Computed values

Formula; Space group; System; Theory; N(E) within ~0.2 eV of EF [states/eV per atom]; Strain energy per atom [meV per atom]; Average in-plane normal stress (+ tensile, − compressive) [GPa]
V4GaGe; P4/mmm; +1% biaxial strain in the (001) plane; HSE06; 0.411; 2.835; 3.397